Calculated properties

1. tetragonal ZnSnSb2 (110)/cubic InSb (110) heterostructure: r²SCAN+rVV10 (remark: not checked against measurements) valence band discontinuity ΔE_v (positive if higher in ZnSnSb2) 0.14 eV, conduction band discontinuity ΔE_c (positive if higher in ZnSnSb2) 0.31 eV
2. monoclinic As2Te3 (001)/TiO2 (112) (I41/amd) heterostructure: r²SCAN+rVV10 with HSE06 band edges valence band discontinuity ΔE_v (positive if higher in As2Te3) 3.27 eV, conduction band discontinuity ΔE_c (positive if higher in As2Te3) 0.34 eV
3. trigonal Si3N4 (10-10)/orthorhombic BiTaO4 (010) heterostructure: r²SCAN+rVV10 with HSE06 band edges valence band discontinuity ΔE_v (positive if higher in Si3N4) 0.73 eV, conduction band discontinuity ΔE_c (positive if higher in Si3N4) 2.66 eV
4. cubic AgCl (100)/tetragonal LaOF (001) heterostructure: r²SCAN+rVV10 with HSE06 band edges valence band discontinuity ΔE_v (positive if higher in AgCl) 0.51 eV, conduction band discontinuity ΔE_c (positive if higher in AgCl) -3.52 eV